ZrCu₂Al₅ (I4/mmm) by r2SCAN, for the best-conducting or the mean polarisation (remark: above a zero of ε1 at 1.69 eV that is too damped to count) → lowest plasmon energy for the most conductive or the average polarisation 16.81 eV
Hf₄AlC₂ (Cmcm) by r2SCAN, for the best-conducting or the mean polarisation (remark: above a zero of ε1 at 1.29 eV that is too damped to count) → lowest plasmon energy for the most conductive or the average polarisation 19.28 eV